Calculated properties

cubic Y2O3 (space group Ia-3), F on O's site next to Hf on Y's site, charge -2, spin 1, on the Y site with 6 O at a mean 2.28 Å, about C1 symmetry, nucleus: Y with 5 O at 2.23 to 2.38 Å, with the most spin
functional: HSE06
remark: hardly checked against measurements for such a metal; the orbital term is left out, and may be large; the isotropic part lacks core polarization
⁸⁹Y isotropic hyperfine coupling constant: -22.1 MHz
⁸⁹Y dipolar hyperfine coupling constant T (A∥ = A_iso + 2T): -1.92 MHz